Computed values

formula  symmetry  system  theory  D(E) averaged from about 0.2 eV below to about 0.2 eV above E$_{F}$ [states/eV per atom]
Sr2CaAl3  P4/mmm  on the lattice of Sr2CaMg3  BLYP  0.690
Zr$_{4}$InGa intermetallic  C2/m  -  HSE12s+SOC  0.442